First-principles data

(CH3)3CNH/ε-TaN(10-11) (N-terminated surface) by rev-vdW-DF2 → minimum bond length from adsorbed-species nitrogen to surface tantalum 2.12 Å, d_max(C-C) within the adsorbate 1.54 Å, C–N bond length in the adsorbate 1.50 Å